Computed values

Formula, Symmetry, System, Method, Remark, Result, observed
Fe3Co4, -, "(001)-cut slab, around 10 Å thick, {100} surface in the parent cubic setting, substitutional Ni on the outermost Co sites", DFT (LDA), -, E_vac − E_F 5.02 eV, -
(100) Pt5Zn2Al surface, No. 55, slab thickness = 5.4 Å, r2SCAN+SOC, -, theoretical E_g 0.00 eV, -
Nb2Pt, No. 129, -, hybrid DFT (HSE06), -, density of states within about 0.4 eV of the Fermi energy 0.654 states/eV per atom, -
L12 CrPd3, -, "neutral chromium antisite on the palladium site, supercell size: 32 atoms", hybrid DFT (HSE06), -, total magnetization of the cell 3.887 μB; largest local magnetic moment (spin contribution) 3.878 μB, -
La3RhAu, -, "(110)-cut slab, slab thickness of about 12 Å, indexed in the ordered cell, La atoms nearest the surface replaced with Y", DFT (r2SCAN), -, density of states within about 0.2 eV of the Fermi energy 0.998 states/eV per atom, -
Pd12Au3Sb, P4/mmm, "neutral H interstitial, 32-atom cell", DFT-PBEsol, -, density of states within about 0.4 eV of the Fermi energy 1.027 states/eV per atom, -
(110) VNi2Al3 surface, No. 123, slab thickness = 7.8 Å, DFT-PBEsol, -, E_vac − E_F 4.64 eV, -
HfTiTa2Cr2, No. 12, -, DFT-PBEsol, -, "density of states within about 0.4 eV of the Fermi energy 0.972 states/eV per atom; energy of mixing ΔE_mix (reference states: TiTaCr and HfTaCr, both in space group Imma) 12.89 meV per atom", -
LiVF4, No. 65, -, PBEsol+SOC, -, magnetization M 0.33 μB per atom, -
Nb8W, No. 139, -, PET-OMAD-S (machine-learned potential), -, cell volume per atom 17.3 A^3/atom, -
(100) PbTi2O5 surface, No. 59, slab thickness = 9.3 Å, hybrid DFT (HSE06), -, theoretical minimum direct band gap 4.096 eV, -
Ti2AlN MAX phase, -, -, DFT (LDA), doubtful: it includes the strain energy of another functional's geometry, ΔH_f -1.46 eV/atom, -
Ti6Al2O, -, "(0001)-cut slab, ≈9-Å-thick layer, indices in the ordered crystal's lattice basis", PBEsol+DMFT, -, highest long-lived on-site d-electron moment in the paramagnetic (PM) phase 0.460 μB; max. d-shell μ_inst 1.700 μB; mass enhancement m*/m 1.369, -
(100) PtSnS surface, No. 29, slab thickness = 12.2 Å, DFT-PBEsol, -, CBM depth below vacuum 4.65 eV, -
SnTe, Pnma, "sheet, 3 layers", r2SCAN+rVV10, -, CBM depth below vacuum 3.67 eV, "SnTe (cubic, Fm-3m): electron affinity = 4.5 eV (298 K)"
In3Bi3Te2Se4, No. 1, -, optB88-vdW, doubtful: it includes the strain energy of another functional's geometry, ΔH_f -0.32 eV/atom, -
BaPdCl4, No. 60, -, PET-OMat-S+D3(BJ) (machine-learned potential), -, ΔH_f -1.78 eV/atom, -
(11-20) Li2Nb2Se3S surface, No. 156, slab thickness = 5.2 Å, DFT-PBEsol, doubtful: the cell isn't fully relaxed, E_vac − E_F 4.50 eV, -
Ga2MnWO8, Cmmm, -, EV93, -, magnetization M 0.25 μB per atom, -
Ta2RuNiSi2, No. 160, "neutral tantalum-site vacancy (next to 1 Ni and 3 Ru), 24-atom supercell, elemental reference states", DFT-PBEsol, -, ΔE_f 2.98 eV, -
Pd9GaSn2, No. 123, -, HISS, -, bulk modulus K 169 GPa, -
(100) Pd2Au5Ag2 surface, No. 12, slab thickness = 8.5 Å, SCAN+rVV10, -, density of states within about 0.2 eV of the Fermi energy 0.263 states/eV per atom, -
ScIn3Al4N8, No. 5, "neutral indium-site vacancy (site 1 of 2), 32-atom supercell, elemental reference states", r2SCAN+D3(BJ)-ATM, doubtful: it includes the strain energy of another functional's geometry, ΔE_f 5.69 eV, -
Ca2Sb2O7, Imma, "Se substituting for O (2-fold site), 1 in 28", HISS, -, theoretical widest band gap in the vicinity of the Fermi level 3.555 eV; theoretical E_LUMO − E_HOMO 3.555 eV, undoped Ca2Sb2O7 (Imma): band gap = 4.02 eV